Calculated properties

crystal	space group	system	method	remark	result
monoclinic Zn3Cd2S5 (100)	C2, No. 5	d_slab = 17.6 Å	r²SCAN	-	electron affinity (EA) 4.36 eV
triclinic Ga2AgLa8	P-1, No. 2	-	HISS	-	electronic density of states near the Fermi level (within about 0.4 eV) 0.772 states/eV per atom
Na2TaNbSe3Te	Cm	-	GGA-PBEsol	doubtful	CBM effective mass 0.49 m_0
cubic IrGe2	Fm-3m, No. 225	-	GGA-PBEsol	-	min. optical phonon freq. at Γ (imag. as negative) 168.2 cm⁻¹
rhombohedral AlAuSr2 (11-20)	R3m, No. 160	d_slab = 9.0 Å	r²SCAN	-	specific surface energy 0.66 J/m^2
monoclinic TaTe2Br2	C2/m, No. 12	-	OFR2	-	electronic density of states near the Fermi level (within about 0.2 eV) 0.386 states/eV per atom
monoclinic Al4GaN5	Cm, No. 8	neutral point defect Va_{Al} (site 3 of 4), 50-atom supercell	r²SCAN	-	average outward breathing displacement of the defect's nearest neighbours 0.214 Å; largest atomic shift in the host crystal 0.218 Å
tetragonal AlTiN2	I-42d, No. 122	point defect Zn_{Al}, sublattice concentration 1/8	HISS+SOC	doubtful: the cells may differ in a second way, such as a distortion that only some of them made, so their differences needn't come from the stated change	electronic density of states near the Fermi level (within about 0.4 eV) 0.186 states/eV per atom